Simulation summary

Within HSE06, stannite Cu2CdSiTe4 [No. 121] (+1.5% biaxial strain in the (001) plane) is found to have a theoretical E_gap of 1.16 eV.
Within HSE06, Rh2 Ru1 Zn1 [No. 119] is found to have a theoretical E_gap of 0.00 eV.
Ag1 F6 Ga1 Sn1 [No. 149] (at 15 GPa) was studied in DD-r²SCANH, where its theoretical E_gap equals 4.37 eV.
As2 Hf1 Ni1 Sr1 [No. 119] was studied in HSE06, where its theoretical E_gap equals 0.57 eV.
ordered W2Si0.25Ge0.75 [No. 89] was studied in r²SCAN+SOC, where its theoretical E_gap equals 0.00 eV.
Within r²SCAN-L, beryllia [No. 136] (+1% uniaxial strain along [001], other dimensions held) is found to have a theoretical E_gap of 7.53 eV. Measurements on unstrained BeO (P63mc) find a band gap of 10.5 eV (300 K, average over anisotropy).
ordered Cs1.5K0.5S [No. 115] was studied in LDA, where its theoretical E_gap equals 1.60 eV.
Within r²SCAN, Y5SbP4 [Immm] (+6.75% shear strain between [010] and [001]) is found to have a theoretical E_gap of 0.00 eV.
Within LDA, La2 N1 [No. 123] (on the lattice of La2O) is found to have a theoretical E_gap of 0.00 eV.
Within PBEsol, Au3 F2 H4 Li3 [No. 8] is found to have a theoretical E_gap of 1.00 eV.
Within r²SCAN, Ag2 Cu2 S4 Ti1 [No. 121] is found to have a theoretical E_gap of 1.73 eV.
CaCd2Al2Se6 [P1] was studied in PBEsol, where its theoretical E_gap equals 1.63 eV.
Within HSE06, CsPSSe2 [Immm] (-0.8% uniaxial strain along [100]) is found to have a theoretical E_gap of 2.37 eV.
calcium dibromide [No. 166] (on the lattice of CaCl2) was studied in PBEsol+D3(BJ), where its theoretical E_gap equals 3.49 eV.
As1 Cu3 Se4 [No. 121] (-0.8% uniaxial strain along [001]) was studied in HSE06 (remark: doubtful), where its theoretical E_gap equals 0.39 eV. In experiments on unstrained As1 Cu3 Se4 (I-42m), the band gap is 0.88 eV (298 K).
Be1 H1 P1 Sr1 [No. 156] (on the lattice of CaBePH) was studied in HSEsol, where its theoretical E_gap equals 1.80 eV.
ordered Mg0.25Cd0.25Zn0.5Se0.75S0.25 [No. 8] was studied in HSE06, where its theoretical E_gap equals 2.48 eV.
Al3NP2 [P3m1] (-1% biaxial strain in the (0001) plane) was studied in LDA, where its theoretical E_gap equals 0.00 eV.
Ir3 Zn1 [No. 123] was studied in SCAN, where its theoretical E_gap equals 0.00 eV.
As1 B1 Ga1 N1 [No. 187] (at 1 GPa) was studied in MS-PBEl (remark: doubtful: the gap is so narrow that the bands may be crossed or inverted), where its theoretical E_gap equals 0.08 eV.
Within B3LYP+SOC, Cd5 Mg2 S1 Te6 [No. 160] (+2.4% biaxial strain in the (0001) plane) is found to have a theoretical E_gap of 1.13 eV.
Si3P4 [P63/m] was studied in r²SCAN, where its theoretical E_gap equals 0.20 eV.
Au2 Nb1 [No. 191] (at 12 GPa) was studied in PBEsol, where its theoretical E_gap equals 0.00 eV.
ordered Mg0.4Zn0.6Se0.6Te0.2S0.2 [No. 8] was studied in HSE06, where its theoretical E_gap equals 2.17 eV.